Computed values

We ran B2GP-PLYP-D3(BJ)//ωB97X-D3(BJ) on the gas-phase dissociative ionization e⁻ + SiH3(NH2) → SiH2(NH2)⁺ + H + 2 e⁻ (remark: not checked against measurements) and found that its thermochemical threshold energy at 0 K is 10.39 eV. When the gas-phase dissociative ionization e⁻ + Ge(OMe) → Ge + OCH3⁺ (rearranged) + 2 e⁻ is calculated with B2GP-PLYP-D3(BJ)//ωB97X-D3(BJ) (remark: not checked against measurements; an atom's spin-orbit lowering may be too small), the thermochemical threshold energy at 0 K is 10.91 eV. When the gas-phase dissociative electron attachment e⁻ + SnH(NMe2)2 → SnH(NMe2) + NMe2⁻ is calculated with B2GP-PLYP-D3(BJ)//ωB97X-D3(BJ) (remark: not checked against measurements), the thermochemical threshold energy at 0 K is 0.51 eV. We ran r2SCAN-D4//ωB97X-D3(BJ) on the gas-phase ion-pair formation e⁻ + BiO → Bi⁺ + O⁻ + e⁻ (remark: not checked against measurements; an atom's spin-orbit lowering may be too small) and found that its thermochemical threshold energy at 0 K is 9.67 eV. When the gas-phase dissociative electron attachment e⁻ + ZnMe(OtBu) → ZnMe + OtBu⁻ is calculated with ωB97M-V//ωB97X-D3(BJ) (remark: not checked against measurements), the thermochemical threshold energy at 0 K is 2.05 eV. We ran r2SCAN-D4//ωB97X-D3(BJ) on Cl⁻ production by DEA to gas-phase CClBrI with CBrI as the neutral fragment (remark: not checked against measurements) and found that its thermochemical threshold energy at 0 K is -0.41 eV. When the gas-phase dissociative ionization e⁻ + ZrCpF2 → ZrCpF + F⁺ + 2 e⁻ is calculated with r2SCAN-D4//ωB97X-D3(BJ) (remark: not checked against measurements), the thermochemical threshold energy at 0 K is 24.18 eV. We ran ωB97M-V//ωB97X-D3(BJ) on the gas-phase dissociative electron attachment e⁻ + ZnMe(OCH2CF3) → Zn(OCH2CF3)⁻ + CH3 (remark: not checked against measurements) and found that its thermochemical threshold energy at 0 K is 1.17 eV. When the gas-phase dissociative electron attachment e⁻ + SnH(vinyl) → Sn(vinyl)⁻ + H is calculated with r2SCAN-D4//ωB97X-D3(BJ) (remark: not checked against measurements), the thermochemical threshold energy at 0 K is 1.33 eV. When the gas-phase ion-pair formation e⁻ + Ru(EtCp)(CO) → Ru(CO)⁺ + EtCp⁻ + e⁻ is calculated with r2SCAN-D4//ωB97X-D3(BJ) (remark: not checked against measurements), the thermochemical threshold energy at 0 K is 9.74 eV. When the gas-phase ion-pair formation e⁻ + Ta(iPr)Cl4 → Ta(iPr)Cl3⁺ (rearranged) + Cl⁻ + e⁻ is calculated with ωB97M-V//ωB97X-D3(BJ) (remark: not checked against measurements), the thermochemical threshold energy at 0 K is 6.81 eV. When the gas-phase ion-pair formation e⁻ + MgCl(SH) → MgCl⁺ + SH⁻ + e⁻ is calculated with B2GP-PLYP-D3(BJ)//ωB97X-D3(BJ) (remark: not checked against measurements), the thermochemical threshold energy at 0 K is 9.03 eV. When the formation of the In(OH$_{2}$)⁺/H⁻ ion pair in electron collisions with free InH(OH$_{2}$) molecules is calculated with CCSD(T)//ωB97X-D3(BJ) (remark: not checked against measurements), the thermochemical threshold energy at 0 K is 6.90 eV. We ran B2GP-PLYP-D3(BJ)//ωB97X-D3(BJ) on the electron-attachment-induced fragmentation of vapor-phase CF$_{3}$CH$_{2}$CHF$_{2}$ into CF$_{3}$CH$_{2}$CHF⁻ and neutral F (parent molecule: 1,1,1,3,3-pentafluoropropane) (remark: not checked against measurements) and found that its thermochemical threshold energy at 0 K is 4.32 eV. We ran CCSD(T)//ωB97X-D3(BJ) on dissociative electron ionisation of an isolated MoH$_{2}$F molecule into MoHF⁺, atomic hydrogen and 2 outgoing electrons (remark: not checked against measurements) and found that its thermochemical threshold energy at 0 K is 11.15 eV. When the gas-phase dissociative ionization e⁻ + PCl2(NEt2) → PCl2⁺ + NEt2 + 2 e⁻ is calculated with ωB97M-V//ωB97X-D3(BJ) (remark: not checked against measurements), the thermochemical threshold energy at 0 K is 11.61 eV.